First-principles data

When a Zn atom (neighbours O at 1.94, 1.95, 1.96 and 2.09 Å; nearest metal Zn at 2.91 Å; 2.46 Å from the defect) at interstitial H (charge +1; as a hydroxyl; nearest metals Zn at 2.4 Å, Zn at 2.5 Å, Zn at 2.5 Å, Zn at 2.6 Å and Zn at 2.7 Å) in amorphous ternary oxide containing indium and zinc in a mole ratio of 1 to 5 is calculated with DFT-r2SCAN (remark: such values missed their lab check; a learned potential made the glass; includes a lasting rearrangement of the glass), the C_Q (e²qQ/h) of ⁶⁷Zn is 17.2 MHz and the EFG asymmetry parameter η is 0.14. When a boron-for-selenium substitution (BSe) in 2H-WSe₂ is calculated with DFT-HSE06, the zero-phonon line for electron capture in charge state 0 is 1.27 eV, the Franck-Condon shift d_FC for capture of an electron by a center of charge 0 is 0.09 eV, the average phonon energy for electron capture in charge state 0 is 48 meV, the lower bound on the Huang–Rhys factor S for electron capture in charge state 0 is 2.0, the classical barrier for electron capture by multiphonon emission at a center of charge 0 is 3.67 eV and the free-to-bound emission peak (radiative electron capture, initial q = 0) is 1.18 eV. When Si-N bond breaking by H2O in the water-solvated Si(OH)₃-NHCH₃ cluster model of SiCN (3 further explicit waters, in pure water, associative path) is calculated with PBE0-D3(BJ)/SMD//B3LYP-D4 (remark: this method missed its lab check; ωB97M-V's Si-N barriers are far below those from measured etch rates), the free energy of activation ΔG_act (25 °C, max. rise from reactants or any prior minimum) is 46.6 kJ/mol and the log10(k_Eyring/s⁻¹) per bond at 25 °C in pure water is 4.6. We ran optB88-vdW//rev-vdW-DF2 on the reaction CH3OH* → CH2OH* + H* on Ru(0001) precovered with 1.3 PhEt per nm² (1.59 nm² cell, PhEt: ethylbenzene) (remark: the same calculation in rev-vdW-DF2 missed its lab check on clean surfaces' barriers; any barrier to entering the layer is left out) and found that its transition-state level on the energy profile, with the gas-phase reactant as zero is 0.20 eV.